DFT results

BiSb<sub>5</sub>Se<sub>9</sub>, two-dimensional structure
functional: PBE+D3(BJ)
E<sub>vac</sub> − E<sub>CBM</sub>: 4.8 eV

In<sub>2</sub>AlAsSb<sub>2</sub> (No. 44), (010)-oriented surface, thickness t = 6.6 Å
functional: r2SCAN
E<sub>vac</sub> − E<sub>CBM</sub>: 4.4 eV